Calculated properties

crystal, symmetry, system, method, remark, result
lithium barium orthosilicate, #185, -, r2SCAN, -, rms displacement along one axis at 298 K (Li) 0.111 Å; rms displacement along one axis at 298 K (Ba) 0.111 Å; rms displacement along one axis at 298 K (Si) 0.074 Å; rms displacement along one axis at 298 K (O) 0.101 Å
La4N2Te2S, C2/m, -, r2SCAN+rVV10, -, rms displacement along one axis at 298 K (La) 0.085 Å; rms displacement along one axis at 298 K (N) 0.091 Å; rms displacement along one axis at 298 K (Te) 0.098 Å; rms displacement along one axis at 298 K (S) 0.093 Å
tetragonal BiOI, P4/nmm, -, r2SCAN+rVV10, -, nearest neighbours (Bi–O) 2.34 Å; nearest neighbours (Bi–I) 3.37 Å
Cu2Ga2Te3S, #5, hole carriers, r2SCAN with spin–orbit coupling, "The undoped crystal's own electrons and holes change the coefficient by 10 μV/K or more up to 10¹⁸ per cm³ at 900 K, and the second set's often at heavier doping and lower temperature too. Those values hang on the gap, and on giving electrons and holes the same relaxation time. r2SCAN usually makes a gap too narrow. HSE06 gives these bands a gap of 1.36 eV", Seebeck coefficient at 300 K (doping 1e+18 per cm³) 428 μV/K; Seebeck coefficient at 300 K (doping 1e+19 per cm³) 246 μV/K; Seebeck coefficient at 300 K (doping 1e+20 per cm³) 111 μV/K; Seebeck coefficient at 300 K (doping 1e+21 per cm³) 45 μV/K
TlHgAsS3, #64, at 300 kelvin, r2SCAN+rVV10, -, cubic forces at classical thermal displacements percent of harmonic 20; four phonon percent of heat carrying phonons scattering 28; tunnelling percent of conductivity 26
Tl6TeO12, #148, -, r2SCAN with spin–orbit coupling, "The undoped crystal's own electrons and holes change the coefficient by 10 μV/K or more up to 10²⁰ per cm³ at 300 K, up to 10²¹ at 600 K and up to 10²¹ at 900 K, and the second set's often at heavier doping and lower temperature too. Those values, of which some even have their sign reversed, hang on the gap, and on giving electrons and holes the same relaxation time. r2SCAN usually makes a gap too narrow. HSE06 gives these bands a gap of 0.81 eV; The holes are so heavy that they may hop rather than move in bands, which the calculation assumes", "undoped conductivity over relaxation time (a, 300 K) 0.76 ×10¹⁸ per Ω m s; undoped conductivity over relaxation time (a, 600 K) 3.7 ×10¹⁸ per Ω m s; undoped conductivity over relaxation time (a, 900 K) 7.6 ×10¹⁸ per Ω m s; undoped conductivity over relaxation time (c, 300 K) 0.89 ×10¹⁸ per Ω m s; undoped conductivity over relaxation time (c, 600 K) 3.7 ×10¹⁸ per Ω m s; undoped conductivity over relaxation time (c, 900 K) 7.4 ×10¹⁸ per Ω m s"
HoWB4, #55, -, r2SCAN, -, mean on site force constant (Ho) 202 N/m; mean on site force constant (W) 434 N/m; mean on site force constant (B) 258 N/m
KCuZrS3, Cmcm, -, r2SCAN, -, "rms displacement at 298 K (K, a) 0.123 Å; rms displacement at 298 K (K, b) 0.127 Å; rms displacement at 298 K (K, c) 0.181 Å; rms displacement at 298 K (Cu, a) 0.117 Å; rms displacement at 298 K (Cu, b) 0.119 Å; rms displacement at 298 K (Cu, c) 0.098 Å"